Simulation summary

[r2SCAN meta-GGA] Zn3Al5 [P4/mmm]: CIE 1976 lightness = 94, a* (CIELAB colour) = -2, colour coordinate b* = -2, chroma C* = 2
[r2SCAN meta-GGA] Mg2Rh5Si2As [P4/mbm]: CIE 1976 lightness = 79, a* (CIELAB colour) = -2, colour coordinate b* = 3, chroma C* = 3
[r2SCAN meta-GGA] Pd9TiY2 [P4/mmm]: CIE 1976 lightness = 77, a* (CIELAB colour) = 5, colour coordinate b* = -2, chroma C* = 5
[r2SCAN meta-GGA] Mg6IrAu5 [Cmmm]: CIE 1976 lightness = 90, a* (CIELAB colour) = 0.00, colour coordinate b* = 2, chroma C* = 2
[r2SCAN meta-GGA] Ta2Nb2Mo3 [R-3m]: CIE 1976 lightness = 82, a* (CIELAB colour) = 1, colour coordinate b* = 1, chroma C* = 1
[r2SCAN meta-GGA] ScMgAgAu [F-43m]: CIE 1976 lightness = 76, a* (CIELAB colour) = -1, colour coordinate b* = 9, chroma C* = 9
[r2SCAN meta-GGA] CaAu2Zn9 [I41/amd]: CIE 1976 lightness = 86, a* (CIELAB colour) = 1, colour coordinate b* = 0.00, chroma C* = 1
[r2SCAN meta-GGA] Hf7B4C4 [Immm]: CIE 1976 lightness = 74, a* (CIELAB colour) = -2, colour coordinate b* = 0.00, chroma C* = 2
[r2SCAN meta-GGA] Al5AgLa6 [Cmmm]: CIE 1976 lightness = 81, a* (CIELAB colour) = 1, colour coordinate b* = -6, chroma C* = 6
[r2SCAN meta-GGA] Sr2PtAgZn6 [C2/m]: CIE 1976 lightness = 85, a* (CIELAB colour) = -1, colour coordinate b* = 4, chroma C* = 4
[r2SCAN meta-GGA] Ni4MgCa2As3 [P-4m2]: CIE 1976 lightness = 75, a* (CIELAB colour) = 2, colour coordinate b* = 13, chroma C* = 13
[r2SCAN meta-GGA] TiZrHf2N [P4/mmm]: CIE 1976 lightness = 74, a* (CIELAB colour) = 2, colour coordinate b* = 4, chroma C* = 4
[r2SCAN meta-GGA] Al3PtZr3Si2 [P-62m]: CIE 1976 lightness = 78, a* (CIELAB colour) = -1, colour coordinate b* = 8, chroma C* = 8
[r2SCAN meta-GGA] Pt4PdMg [P21/m]: CIE 1976 lightness = 85, a* (CIELAB colour) = 1, colour coordinate b* = 6, chroma C* = 6
[r2SCAN meta-GGA] In3Zn4AgBa2 [P-4m2]: CIE 1976 lightness = 82, a* (CIELAB colour) = 0.00, colour coordinate b* = 6, chroma C* = 6
[r2SCAN meta-GGA] LaY3Ni8 [R3m]: CIE 1976 lightness = 81, a* (CIELAB colour) = -2, colour coordinate b* = 3, chroma C* = 4
[r2SCAN meta-GGA] Be13Eu [Fm-3c]: CIE 1976 lightness = 77, a* (CIELAB colour) = 0.00, colour coordinate b* = 7, chroma C* = 7
[r2SCAN meta-GGA] CuRhLa2As2O2 [P-4m2]: CIE 1976 lightness = 61, a* (CIELAB colour) = -4, colour coordinate b* = -1, chroma C* = 4
[r2SCAN meta-GGA] MgCu2-type Ni2Sc: CIE 1976 lightness = 83, a* (CIELAB colour) = 3, colour coordinate b* = 5, chroma C* = 6
[r2SCAN meta-GGA] PtIr4 [Immm]: CIE 1976 lightness = 89, a* (CIELAB colour) = 0.00, colour coordinate b* = 0.00, chroma C* = 0.00
[r2SCAN meta-GGA] La2Cu2P3 [C2/m]: CIE 1976 lightness = 72, a* (CIELAB colour) = -2, colour coordinate b* = 1, chroma C* = 2
[r2SCAN meta-GGA] AlInZr [I41/amd]: CIE 1976 lightness = 77, a* (CIELAB colour) = -2, colour coordinate b* = 2, chroma C* = 3
[r2SCAN meta-GGA] InBa2Ge3 [Cm]: CIE 1976 lightness = 71, a* (CIELAB colour) = -2, colour coordinate b* = -2, chroma C* = 3
[r2SCAN meta-GGA] Gd3CoNi [C2/m]: CIE 1976 lightness = 78, a* (CIELAB colour) = 1, colour coordinate b* = 2, chroma C* = 2